DFT results

Formula, Symmetry, System, Theory, Remark, Result, experiment
inverse trirutile WV2O6, -, "(1 0 0) slab, 4.6 Å thick film", HSE06, -, magnetic moment 0.44 μB per atom, -
alpha-Sn, "Fd-3m, cubic", "Fe on a lattice site (Fe_Sn), 6.25% Fe substitution", r2SCAN, -, lattice constant a 6.501 Å; mean distance from the doped site to its 4 nearest neighbours 2.663 Å; change in volume per atom -2.941 %, -
BaNi2SnSb, "P4/nmm, tetragonal", "neutral vacancy on the Ba sublattice (V_Ba), vs. pure elements, 30 atoms/cell", HSE06, doubtful: it includes the strain energy of another functional's geometry, formation energy 3.74 eV, -
Hg3SeTe2, Imm2, "(010) surface, 20.3 Å film", HSE06, -, ionization energy 5.30 eV, -
Cu2Cr3SbS8, "R-3m, rhombohedral", -, PBEsol, -, lattice constant a 6.903 Å; lattice constant c 17.58 Å, -
Nb2W4Mo3, "P-3m1, trigonal", -, PET-OMAD-S (machine-learned potential), -, elastic constant C44 98.45 GPa; Poisson's ratio (Hill average) 0.337; longitudinal speed of sound in a polycrystal 5.164 km/s; transverse speed of sound in a polycrystal 2.562 km/s; elastic Debye temperature 340.3 K, -
Sr6ZnBi2, "P-62m, hexagonal", "(10-10) slab, 7.6 Å thick film", HSE12, doubtful: it includes the strain energy of another functional's geometry, surface energy 0.39 J/m², -
güggenite (MgCu2O3), -, "N substituting for O (N_O) (4-fold site), 1 of 24 replaced", r2SCAN+rVV10, -, substitution energy 3.73 eV, -
PtPdV6Si3Ge, "Pm, monoclinic", -, HSE06, -, density of states within about 0.4 eV of the Fermi level 0.426 states/eV per atom, -
KBiSe2, "R3m, rhombohedral", -, PBEsol, -, hole mass (harmonic mean over directions) 1.187 m_e, -
WCo5Pt6, "Cmmm, orthorhombic", -, PET-OMat-S (machine-learned potential), without LO-TO splitting, highest zone-center phonon 236 cm⁻¹, -
Mg5Y, "R32, rhombohedral", "neutral vacancy on the Mg sublattice (V_Mg) (next to 10 Mg and 2 Y), in the magnesium-rich limit, using a cell of 24 atoms", PET-OMAD-S (machine-learned potential), -, formation energy 1.01 eV, -
BaMgB2O5, C2, "Rb substituting for Ba, 1 in 6", r2SCAN, -, lattice constant a 6.475 Å; lattice constant b 9.258 Å; lattice constant c 4.013 Å; mean distance from the doped site to its 10 nearest neighbours 3.040 Å; change in volume per atom 1.024 %, -
Ga4AlN4P, "Imm2, orthorhombic", "neutral antisite N on the P sublattice (N_P), vs. pure elements, 50 atoms/cell", PBEsol, -, formation energy -1.81 eV, -
B-type Y2O3, -, "Sc substituting for Y (Sc_Y) (site 1 of 3), 1 of 18 replaced", LDA, -, theoretical widest gap near the Fermi level 3.898 eV; theoretical gap between filled and empty levels 3.898 eV, undoped Y2O3 (Ia-3): band gap 5.6 eV (approximate value)
La3Au2As4, -, "(010) film, thickness: approx. 8 Å, indexing: ordered cell, substitution: P for outermost As", r2SCAN, -, theoretical band gap 0.00 eV, -
Ga6PAs5, C2, "(100) surface, 11.9 Å film", r2SCAN, -, theoretical smallest direct gap 1.265 eV, -
SrCaZnN2, "I4mm, tetragonal", -, SevenNet-0 (machine-learned potential), -, bulk modulus 63 GPa, -
CaLaAuCu, "F-43m, cubic", "Eu substituting for Ca (Eu_Ca), 1 of 8 replaced", PBEsol, -, substitution energy 0.00 eV, -
TiMnRhGe, -, "(110) film, ca. 13 Å thick, outermost germanium exchanged for silicon", PBEsol, -, density of states within about 0.2 eV of the Fermi level 0.496 states/eV per atom; spin polarisation near the Fermi level -43.81 %; largest spin moment on one atom 2.702 μB, -
D022 VPt3, I4/mmm, "Ir substituting for V, 1 in 8", vdW-DF-C09, doubtful: it includes the strain energy of another functional's geometry, substitution energy 1.83 eV, -
baddeleyite-type TiO2, P21/c, "Te substituting for Ti, 1 in 16", r2SCAN, doubtful: two programs disagree under PBEsol, substitution energy 8.11 eV, -
Zr3Ni4Si2, "P-62m, hexagonal", "(10-10) slab, 5.4 Å thick film", r2SCAN, -, work function 3.61 eV, -
Ag2In3, "C2/m, monoclinic", "(1 1 0) slab, 9.0 Å thick film", r2SCAN, -, work function 3.98 eV, -